formula & symmetry & system & functional & remark & result \\
\hline
Sc$_{2}$ZnAl$_{2}$ (100) surface & P4/mbm & 9.8 Å thick layer & HSE & - & calculated energy gap 0.00 eV \\
Co$_{2}$Pt$_{6}$Ni & Fmmm & - & r²SCAN & - & lattice constant a 3.841 angstrom; cell parameter along the b axis 11.34 angstrom; length of lattice vector c 11.54 angstrom; volumetric mass density 17.81 g/cc; average distance from each atom to its closest neighbor 2.598 angstrom; shortest interatomic distance 2.590 angstrom \\
chalcopyrite MgSiAs$_{2}$ & I$\bar{4}$2d & Y at the Mg position (Y$_{Mg}$), 1 out of 16 & HSE & doubtful: it includes the strain energy of another functional's geometry & substitution energy 0.46 eV \\
Mn$_{2}$Pt$_{9}$Pd & P4/mmm & neutral vacancy on the Pt sublattice (V$_{Pt}$) (site 1 of 4), relative to the pure elements, supercell of 48 atoms & BEEF-vdW & doubtful: it includes the strain energy of another functional's geometry & formation energy E$_{f}$ 1.16 eV \\
Pd9Au2Ag & P4/mmm & Co substituting for Au, 1 in 4 & r²SCAN & doubtful & net μ$_{spin}$ per cell 5.621 Bohr magnetons \\
V$_{10}$CuAu & C2/m & - & HISS+SOC & - & average volume per atom 13.2 Å³/atom \\
PdTeSe & P21/m & (010) surface, 9.8 Å film & r2SCAN+SOC & - & electron work function 4.73 eV \\
Ca$_{3}$YAu$_{4}$ & Im$\bar{3}$m & Na at the Ca position (Na$_{Ca}$), 1 out of 12 & HSE & - & electronic DOS in a window of about ±0.4 eV centered on the Fermi energy 0.561 states/eV per atom \\
Nb13Au3 & Pmmm & neutral Au vacancy (site 1 of 2), 32-atom cell & r²SCAN & - & electronic DOS in a window of about ±0.4 eV centered on the Fermi energy 1.049 states/eV per atom \\
Hf$_{2}$Ir (001) surface & I4/mmm & 10.4 Å thick layer & DFT-LDA & doubtful: it includes the strain energy of another functional's geometry & E$_{surf}$ 2.25 J m-2 \\
ZnTe & C222 & - & mBJ & - & median of the energy distribution of optical transitions 4.248 eV \\
AuAlS$_{2}$ (110) surface & P2/c & 15.7 Å thick layer & r2SCAN+D4 & - & calculated smallest valence-to-conduction band gap at the same k-point 1.450 eV \\
Rb$_{2}$LiRhBr$_{6}$ (11$\bar{2}$0) surface & P$\bar{3}$m1 & 10.9 Å thick layer & HISS & - & E$_{vac}$ − E$_{CBM}$ 3.95 eV \\
TiSn$_{4}$Se$_{10}$ & - & neutral vacancy on the Se sublattice (V$_{Se}$) (site 1 of 5) in a sheet, cell size N$_{atoms}$ = 30 & r²SCAN & - & calculated largest spacing between adjacent energy levels near the Fermi level 0.502 eV; calculated energy gap between occupied and unoccupied states 0.502 eV \\
Ba$_{4}$Ga$_{2}$O & P2$_{1}$/m & neutral vacancy on the Ga sublattice (V$_{Ga}$) (6-fold site), relative to the pure elements, supercell of 28 atoms & r²SCAN & - & formation energy E$_{f}$ 1.20 eV \\
Cs$_{2}$BaCd$_{2}$S$_{4}$ & C2/m & - & r²SCAN & - & average volume per atom 32.5 Å³/atom \\
PtPdSi$_{2}$ (010) surface & P2$_{1}$/m & 7.1 Å thick layer & r2SCAN+rVV10 & doubtful: it includes the strain energy of another functional's geometry & E$_{surf}$ 1.80 J m-2 \\
GeSiO$_{4}$ & I$\bar{4}$ & Ga at the Ge position (Ga$_{Ge}$), 1 out of 5 & GGA-PBEsol & - & calculated largest spacing between adjacent energy levels near the Fermi level 4.978 eV; calculated energy gap between occupied and unoccupied states 0.000 eV \\
SrSiO3 & P-1 & K substituting for Sr (site 3 of 3), 1 in 6 & GGA-PBEsol & - & net μ$_{spin}$ per cell 1 Bohr magnetons; largest local spin magnetic moment μ$_{spin}$ 0.171 Bohr magnetons \\
alpha-CdP$_{2}$ & - & Ir at the Cd position (Ir$_{Cd}$), 1 out of 16 & GGA-PBEsol & - & substitution energy 1.02 eV \\
Na$_{2}$H$_{6}$PtO$_{6}$ & P$\bar{3}$ & nanosheet, 1 layer thick & HSE06+D3 & - & E$_{vac}$ − E$_{CBM}$ 1.05 eV \\
ZrRuIrAl (110) surface & F$\bar{4}$3m & 8.8 Å thick layer & GGA-PBEsol & - & E$_{surf}$ 2.41 J m-2 \\
Na$_{5}$LaW$_{4}$O$_{16}$ & I4$_{1}$/a & Hg at the Na position (Hg$_{Na}$) (6-fold site), 1 out of 10 & HSE & - & lattice constant a 11.76 angstrom; length of lattice vector c 11.61 angstrom; mean dopant-site bond length (CN = 6) 2.632 angstrom; ΔV$_{atom}$/V$_{atom}$ 1.896 % \\
TaWMo$_{2}$C$_{4}$ (11$\bar{2}$0) surface & P3m1 & 4.4 Å thick layer & HSE & - & electron work function 4.28 eV \\
RhBiS$_{2}$ & R$\bar{3}$m & Mn at the Rh position (Mn$_{Rh}$), 25% Mn substitution & PBEsol+DMFT & - & largest paramagnetic-state d-shell local moment at long times 3.969 Bohr magnetons; largest instantaneous d-shell magnetic moment 4.100 Bohr magnetons \\
Fe$_{3}$Ir$_{8}$ & C2/m & - & HSE & - & electronic DOS in a window of about ±0.4 eV centered on the Fermi energy 0.482 states/eV per atom; spin polarization near the Fermi level 5.19 %; largest local spin magnetic moment μ$_{spin}$ 3.513 Bohr magnetons \\
TiZnGa & P6$_{3}$/mmc & - & r²SCAN & - & lattice constant a 4.205 angstrom; length of lattice vector c 5.905 angstrom \\
V5Cr & P63/mmc & (10-10) surface, 8.5 Å film & DFT-LDA & doubtful: it includes the strain energy of another functional's geometry & E$_{surf}$ 3.06 J m-2 \\
Zr$_{3}$GeO$_{8}$ & I$\bar{4}$2m & Re at the Zr position (Re$_{Zr}$) (4-fold site), 8.33% Re substitution & r²SCAN & doubtful: two programs disagree under PBEsol & largest local spin magnetic moment μ$_{spin}$ 0.543 Bohr magnetons \\
In$_{4}$GaAs$_{4}$N & I4/m & - & PET-MAD-S 1.6 (machine-learned potential) & - & average volume per atom 20.2 Å³/atom \\
Rb4IrO4 & I4/m & (100) surface, 8.2 Å film & HSE & not the ground state & largest local spin magnetic moment μ$_{spin}$ 1.408 Bohr magnetons \\
Sc$_{3}$Ru$_{2}$Ni (110) surface & P4/mmm & 9.0 Å thick layer & r²SCAN & - & calculated energy gap 0.00 eV \\